DFT results

orthorhombic-I HfO2 in Pbca, Zr_Hf center; HSE06; transition level above valence band (0/-1): 5.68 eV; transition level below conduction band (0/-1): 0.29 eV
barium magnesium arsenide (BaMg5As4) in P-3m1, V_As center, Wyckoff position 2d (1/3, 2/3, 0.39), most favorable growth conditions for the defect; r²SCAN with HSE06 band edges (remark: further charges may be stable); formation energy with Fermi level at valence band top (charge +3): -0.04 eV; formation energy with Fermi level at valence band top (charge +2): -0.01 eV; formation energy with Fermi level at valence band top (charge +1): 0.31 eV; formation energy with Fermi level at valence band top (charge 0): 1.68 eV